At the r2SCAN on HSE06 geometries level, the point defect O_i in bixbyite In2O3 (Ia-3, cubic) (charge -1, spin 1/2, about C1 symmetry, nucleus: In with 6 O at 2.14 to 2.23 Å, 3.64 Å from the atom with the most spin) (remark: this charge is never the stable one) shows a quadrupole coupling eQVzz/h of ¹¹⁵In of 143 MHz and a net spin on the atom (in its Voronoi cell) of -0.001 electrons.